Simulation summary

We ran r2SCAN's bands fitted to HSE06's (with spin-orbit coupling) on WSeS (space group P-3m1) and found that its E<sub>g</sub> used (HSE06+SOC) is 1.33 eV.